[DFT (r2SCAN)] La₃MgAl₈ (R3m): ΔHf = -0.4 eV atom⁻¹
[DFT (r2SCAN)] K₃Sn(CO₃)(PO₄) (P2₁/m): ΔHf = -2.0 eV atom⁻¹
[DFT (r2SCAN)] Ni₂TaAl (Fm-3m): ΔHf = -0.5 eV atom⁻¹
[DFT (r2SCAN)] ordered W₀.₅Mo₀.₅ (Cm): ΔHf = 0.0 eV atom⁻¹
[DFT (r2SCAN)] FrZn₂F₆ (P-31m): ΔHf = -2.4 eV atom⁻¹
[r2SCAN+rVV10] NaHgPS₄ (I-4): ΔHf = -0.5 eV atom⁻¹
[r2SCAN+rVV10] ordered Cs₁.₅Rb₀.₅CuAs (Pm): ΔHf = -0.4 eV atom⁻¹
[r2SCAN+U+rVV10] RbNiInCl₆ (P312): ΔHf = -1.5 eV atom⁻¹
[DFT (r2SCAN)] Ba₈Rh₂Ag (C2/m): ΔHf = -0.1 eV atom⁻¹
[DFT (r2SCAN)] Hf₅TaCo₆ (Immm): ΔHf = -0.4 eV atom⁻¹
[DFT (r2SCAN)] RbBa2OsO5 (Immm): ΔHf = -2.1 eV atom⁻¹
[DFT (r2SCAN)] Ag2PtIn (P4/mmm): ΔHf = -0.2 eV atom⁻¹
[DFT (r2SCAN)] CaYCu4Si4 (P4/mmm): ΔHf = -0.5 eV atom⁻¹
[DFT (r2SCAN)] Y₄Mg₃ (P6/mmm): ΔHf = 0.0 eV atom⁻¹
[DFT (r2SCAN)] La3BeScS7 (P63): ΔHf = -2.2 eV atom⁻¹
[r2SCAN+U+rVV10] Rb₂NiSnBr₆ (Fm-3m): ΔHf = -1.2 eV atom⁻¹
[DFT (r2SCAN)] LiRuIrSi (F-43m): ΔHf = -0.6 eV atom⁻¹
[DFT (r2SCAN)] Pt4Cu3Ga (I4/mmm): ΔHf = -0.4 eV atom⁻¹
[r2SCAN+U+rVV10] Cr3TeI7 (P3m1): ΔHf = -0.5 eV atom⁻¹
[DFT (r2SCAN)] Sr₂CuPtO₆ (I4/m): ΔHf = -1.6 eV atom⁻¹
[DFT (r2SCAN)] CaPdPtGe₂ (P4/nmm): ΔHf = -0.8 eV atom⁻¹
[r2SCAN+U] NiAl2O4 (Cm): ΔHf = -2.8 eV atom⁻¹; vs observed: NiAl2O4 (Fd-3m): formation enthalpy -1915.9 kJ/mol (298 K)
[r2SCAN+rVV10] Pb₂TeBr₂ (P-3m1): ΔHf = -0.8 eV atom⁻¹
[DFT (r2SCAN)] Fr₂LiGaF₆ (P-3m1): ΔHf = -3.0 eV atom⁻¹